HSE06 hybrid DFT predicts that Sn on Zr's site in Pb2ZrTiO6 (space group R3m) (remark: this charge state isn't settled) has a nearest-neighbour Sn–O distance, charge state +4 of 1.99 Å, an off-center displacement of Sn (charge state +4) of 0.37 Å, a nearest-neighbour Sn–O distance, charge state 0 of 2.02 Å, an off-center displacement of Sn (charge state 0) of 0.12 Å, a nearest-neighbour Sn–O distance, charge state -2 of 2.13 Å and an off-center displacement of Sn (charge state -2) of 0.22 Å. r2SCAN meta-GGA predicts that a Sn substitutional on Cu in Cu2O (dicopper oxide) (space group Pn-3m, #224) has a nearest-neighbour Sn–O distance, charge state +1 of 2.23 Å, an off-center displacement of Sn (charge state +1) of 0.05 Å, a nearest-neighbour Sn–O distance, charge state 0 of 2.28 Å, an off-center displacement of Sn (charge state 0) of 0.00 Å, a nearest-neighbour Sn–O distance, charge state -1 of 2.31 Å and an off-center displacement of Sn (charge state -1) of 0.02 Å. DD-RSH-CAM gives a Sn substitutional on Ti in cubic strontium titanium oxide (space group Pm-3m, #221) (remark: this charge state isn't settled) a nearest-neighbour Sn–O distance, charge state +2 of 1.93 Å, an off-center displacement of Sn (charge state +2) of 0.21 Å, a nearest-neighbour Sn–O distance, charge state 0 of 2.02 Å and an off-center displacement of Sn (charge state 0) of 0.00 Å. DD-RSH-CAM gives Sn on Ga's site in α-Ga2O3 (space group R-3c) a nearest-neighbour Sn–O distance, charge state +1 of 1.99 Å and an off-center displacement of Sn (charge state +1) of 0.02 Å. DD-RSH-CAM gives a Sn substitutional on Pb in tetragonal perovskite lead titanium oxide a nearest-neighbour Sn–O distance, charge state +2 of 2.14 Å, an off-center displacement of Sn (charge state +2) of 0.25 Å, a nearest-neighbour Sn–O distance, charge state 0 of 2.27 Å and an off-center displacement of Sn (charge state 0) of 0.21 Å. r2SCAN meta-GGA predicts that a Sn substitutional on In in c-indium sesquioxide (substitutional site 8a, coordination number 6 with O ligands, mean bond length at the site 2.18 Å) has a nearest-neighbour Sn–O distance, charge state +1 of 2.09 Å and an off-center displacement of Sn (charge state +1) of 0.00 Å. DD-RSH-CAM gives Sn on Zr's site in monoclinic ZrO2 (space group P21/c) (remark: this charge state isn't settled) a nearest-neighbour Sn–O distance, charge state +2 of 2.01 Å, an off-center displacement of Sn (charge state +2) of 0.24 Å, a nearest-neighbour Sn–O distance, charge state 0 of 2.03 Å, an off-center displacement of Sn (charge state 0) of 0.06 Å, a nearest-neighbour Sn–O distance, charge state -2 of 2.14 Å and an off-center displacement of Sn (charge state -2) of 0.16 Å. DD-RSH-CAM gives a Sn substitutional on La in rhombohedral lanthanum aluminum oxide a nearest-neighbour Sn–O distance, charge state +1 of 2.10 Å, an off-center displacement of Sn (charge state +1) of 0.58 Å, a nearest-neighbour Sn–O distance, charge state -1 of 2.56 Å and an off-center displacement of Sn (charge state -1) of 0.03 Å. r2SCAN meta-GGA predicts that a Sn substitutional on La in hexagonal lanthanum(III) oxide (space group P-3m1, #164) has a nearest-neighbour Sn–O distance, charge state +1 of 2.11 Å, an off-center displacement of Sn (charge state +1) of 0.24 Å, a nearest-neighbour Sn–O distance, charge state -1 of 2.21 Å and an off-center displacement of Sn (charge state -1) of 0.13 Å. HSE06 hybrid DFT predicts that Sn on Ge's site in rutile GeO2 (space group P42/mnm) has a nearest-neighbour Sn–O distance, charge state 0 of 2.01 Å and an off-center displacement of Sn (charge state 0) of 0.00 Å. r2SCAN meta-GGA gives a Sn substitutional on Ba in tetragonal barium titanium oxide (space group P4mm, #99) (remark: the perfect host is probably unstable at 0 K) a nearest-neighbour Sn–O distance, charge state +2 of 2.07 Å, an off-center displacement of Sn (charge state +2) of 0.88 Å, a nearest-neighbour Sn–O distance, charge state +1 of 2.13 Å and an off-center displacement of Sn (charge state +1) of 0.78 Å. DD-RSH-CAM gives Sn on Mg's site in MgO (space group Fm-3m) a nearest-neighbour Sn–O distance, charge state +2 of 2.04 Å, an off-center displacement of Sn (charge state +2) of 0.01 Å, a nearest-neighbour Sn–O distance, charge state 0 of 2.29 Å and an off-center displacement of Sn (charge state 0) of 0.00 Å.